DFT results

- CsRbSCl6 (space group P4/nmm): PET-MAD-S 1.6 (machine-learned potential) speed of sound (shear waves, polycrystal) 1.728 km s⁻¹, Debye temperature (elastic) 185.7 K
- InGa2PAs2 (space group I-4m2): DFT-LDA speed of sound (shear waves, polycrystal) 2.773 km s⁻¹, Debye temperature (elastic) 322.8 K
- cubic CdTe: PBEsol+D3(BJ) speed of sound (shear waves, polycrystal) 1.463 km s⁻¹, Debye temperature (elastic) 152.8 K; vs lab value: transverse speed of sound 1.7 km/s (zincblende, 300 K), Debye temperature 160 K (zincblende, calorimetric, low-temperature limit)
- Al3PAs2 (space group P3m1): DFT (PBEsol) speed of sound (shear waves, polycrystal) 3.584 km s⁻¹, Debye temperature (elastic) 421.7 K